Computed values

According to DFT (PBEsol), ScY4As5 (I4/m) has an elastic stiffness c33 of 201.1 GPa, an elastic stiffness c44 of 38.70 GPa, an isotropic Poisson ratio (VRH) of 0.235, a longitudinal sound speed in the polycrystalline material of 5.291 km/s, a polycrystalline transverse sound velocity of 3.114 km/s and a θ_D from elastic constants of 361.4 K.
According to MACE-MPA-0 (machine-learned potential), CoRu2Sc3 (P4/mmm) has a formation enthalpy of -0.49 eV atom⁻¹.
At the rVV10 level, Nb(Sn)^{0} (site 2 of 2) in Sn2MoNbS8 (Pmm2) (24-atom host supercell) shows an electronic DOS in a window of about ±0.4 eV centered on the Fermi energy of 0.544 states/eV per atom.
At the DFT (PBEsol) level, Zn6AuMn (P4/mmm) shows a B_0 of 116 GPa.
At the rev-vdW-DF2 level, Pb2TeS (Pmmm) shows a volume of 30.5 Å³/atom.
According to r2SCAN+rVV10, V(Sb)^{0} in Ni9Si2Sb (P4/mmm) (48-atom host supercell) has an electronic DOS in a window of about ±0.4 eV centered on the Fermi energy of 0.734 states/eV per atom.
At the HSE06 hybrid DFT level, the PtLaMg2(010) surface (Cmcm) (5.2 Å thick film) (remark: doubtful: it includes the strain energy of another functional's geometry) shows a surface energy of 0.84 J m-2.
At the HSE06 hybrid DFT level, the Al2AgMn(110) surface (P4/mmm) (3.9 Å thick film) (remark: doubtful) shows an electronic DOS in a window of about ±0.2 eV centered on the Fermi energy of 0.361 states/eV per atom.
At the r2SCAN meta-GGA level, Ir(Pt)^{0} (next to 6 Ir, 2 Pt and 4 Ti) in Pt3Ir3Ti2 (Pmmm) (32-atom supercell, elemental reference states) shows a ΔE_f of 0.02 eV.
At the DFT-LDA level, Zn3Zr (P63/mmc) (remark: doubtful: it includes the strain energy of another functional's geometry) shows a formation enthalpy of -0.31 eV atom⁻¹.
According to r2SCAN meta-GGA, AlRuBa2O6 (Fm-3m) (remark: not the ground state) has a largest local magnetic moment (spin contribution) of 1.912 Bohr magnetons.
According to HSE06 hybrid DFT, Cr3Ca2O8 (C2/m) has an electronic DOS in a window of about ±0.4 eV centered on the Fermi energy of 0.001 states/eV per atom and a largest local magnetic moment (spin contribution) of 1.842 Bohr magnetons.
According to r2SCAN meta-GGA, the AlGa4Sb5(100) surface (I-4) (19.4 Å thick film) has an electron affinity of 4.02 eV.
According to evGW@r2SCAN, Te(I)^{0} in BiTeO3I (P21/c) (24-atom host supercell) (remark: doubtful) has a calculated largest energy gap near the Fermi level of 2.033 eV.
According to optB86b-vdW, P(S) (site 2 of 5) in a sheet of Sn4ZrS10 (substituted fraction x = 1/20) (remark: doubtful: it includes the strain energy of another functional's geometry) has a substitutional energy of 2.46 eV.
According to DFT-LDA, the Ga5CuTi4(110) surface (P4/m) (13.1 Å thick film) has an E_vac − E_F of 3.76 eV.
According to DFT (PBEsol), Mo4W3Nb4 (C2/m) has a volume of 16.1 Å³/atom.
At the SCAN+rVV10 level, the MoNaF6(001) surface (Fm-3m) (4.2 Å thick film) shows a magnetization M of 0.12 Bohr magnetons per atom.
According to DFT (PBEsol), N(i)^{0} in Co8MoNb3 (P3m1) (36-atom host supercell) has an electronic DOS in a window of about ±0.4 eV centered on the Fermi energy of 1.381 states/eV per atom, a total spin moment m_s of the cell of 0.001 Bohr magnetons and a largest local magnetic moment (spin contribution) of 0.000 Bohr magnetons.
According to optB88-vdW, Sn3TiS6Se2 (P-3m1) has a calculated largest energy gap near the Fermi level of 0.325 eV and a calculated occupied-unoccupied gap of 0.325 eV.
At the r2SCAN meta-GGA level, Mo(Hf)^{0} in Mo4HfSc (F-43m) (24-atom host supercell) shows a mean radial shift ⟨Δr⟩ of the defect's first neighbours (negative if inward) of -0.020 Å and a largest host-atom relaxation distance of 0.023 Å.
At the r2SCAN meta-GGA level, Sn2Pb2SeTe3 (C2/m) shows a lattice constant a of 14.93 Å, a unit cell dimension b of 4.504 Å, a unit-cell edge length c of 7.785 Å and a β (conventional cell) of 100.0 degrees.
At the PET-OMat-S (machine-learned potential) level, HgInPSe (R3m) shows a B_0 of 48 GPa.
According to HSE06 hybrid DFT, a neutral Zn vacancy in YRh2Zn3 (P6/mmm) (36-atom cell) has an electronic DOS in a window of about ±0.4 eV centered on the Fermi energy of 0.405 states/eV per atom.
At the HSE06 hybrid DFT level, Ca(Ba) in Al6CuPdBa2 (R-3m) (substituted fraction x = 1/8) shows an electronic DOS in a window of about ±0.4 eV centered on the Fermi energy of 0.233 states/eV per atom.
According to HSE06 hybrid DFT, Co2BaO3 (P2/m) (remark: doubtful) has a calculated E_g of 2.01 eV.
At the r2SCAN meta-GGA level, Ta(Ga)^{0} in Ga3Ta2Hf3 (P-31m) (48-atom supercell, elemental reference states) shows a ΔE_f of 2.18 eV.
At the MACE-MPA-0 (machine-learned potential) level, IrCo3Ag4Te8 (R-3m) shows a B_0 of 59 GPa.
At the HSE06 hybrid DFT level, P(Ge) (next to 2 Ge and 2 Si) in Sn3Ge4Si5 (Pm) (substituted fraction x = 1/8) shows a substitutional energy of 0.64 eV.
At the MS0 level, Pd4YSr3 (Cm) shows an electronic DOS in a window of about ±0.4 eV centered on the Fermi energy of 0.385 states/eV per atom.
According to r2SCAN meta-GGA, Sc(Ba)^{0} in ScBaP (P4/nmm) (24-atom supercell, elemental reference states) has a ΔE_f of 1.38 eV.
According to DFT-LDA, RbKN6 (I422) has a B_0 of 34 GPa.